{"compound": "SnRhRuSc3Cs", "space_group": "I4/mmm", "method": "r2SCAN", "bulk modulus B [GPa]": 34}
{"compound": "LiSrSb", "space_group": "Pnma", "method": "r2SCAN", "bulk modulus B [GPa]": 36}
{"compound": "BeAg2SiTe4", "space_group": "I-4", "method": "r2SCAN", "bulk modulus B [GPa]": 50}
{"compound": "Nb5HfGe6Sb5Te", "space_group": "P4mm", "method": "r2SCAN", "bulk modulus B [GPa]": 118}
{"compound": "h-RuZrP", "method": "r2SCAN", "bulk modulus B [GPa]": 224}
{"compound": "Nb3Co3CuInSn2", "space_group": "Imm2", "method": "r2SCAN", "bulk modulus B [GPa]": 170}
{"compound": "Cu4BiNa2O8", "space_group": "P2_1/c", "method": "r2SCAN", "bulk modulus B [GPa]": 73}
{"compound": "Al4Gd2CaSiO12", "space_group": "I4_1/acd", "method": "r2SCAN", "bulk modulus B [GPa]": 176}
{"compound": "Ni3Be2", "space_group": "I4/mmm", "method": "r2SCAN", "bulk modulus B [GPa]": 202}
{"compound": "Nb3As", "space_group": "Pm-3n", "method": "r2SCAN", "bulk modulus B [GPa]": 187}
{"compound": "MoTeO6", "space_group": "R-3", "method": "r2SCAN+U", "bulk modulus B [GPa]": 80}
{"compound": "La3LiGeS7", "space_group": "P6_3", "method": "r2SCAN+rVV10", "bulk modulus B [GPa]": 67}